| Crystal | Space group | System | Method | Remark | Result |
|---|---|---|---|---|---|
| Ta2Nb2CN | P3m1 | (11-20) surface, 4.7 Å film | HISS | doubtful: it includes the strain energy of another functional's geometry | γ_surf 3.36 J/m² |
| tetragonal SrPdAuAs₂(100) surface | P4/nmm, No. 129 | 6.7 Å film | r2SCAN | - | workfunction 4.31 eV |
| hexagonal Sc₄InC₂S(11-20) surface | P-6m2, No. 187 | 8.4 Å film | HISS | doubtful | average DOS within approximately ±0.2 eV of the Fermi level 0.293 states/eV per atom |
| rhombohedral Nb₂AuC | R-3m, No. 166 | copper substituting for gold, 1 in 7 | HSE06 | - | ΔE_sub 0.72 eV |
| tetragonal Sn₂TiO₄ | P4₂/mbc, No. 135 | calcium substituting for tin, 1 in 8 | r2SCAN | doubtful: it includes the strain energy of another functional's geometry | ΔE_sub -3.51 eV |
| Rh₃Ni₄ | - | (001)-cut slab, about 12 Å thick ({100} on the underlying cubic axes) | PBEsol | doubtful | net magnetic moment μ 0.71 Bohr magnetons per atom |
| MgLa2 | Cmcm | (001) surface, 11.4 Å film | r2SCAN | doubtful: the cells may differ in a second way, such as a distortion that only some of them made, so their differences needn't come from the stated change | average DOS within approximately ±0.2 eV of the Fermi level 1.124 states/eV per atom |
| rhombohedral In₅NAs₃Sb(11-20) surface | R3m, No. 160 | 8.4 Å film | r2SCAN+SOC | doubtful: it includes the strain energy of another functional's geometry | γ_surf 0.32 J/m² |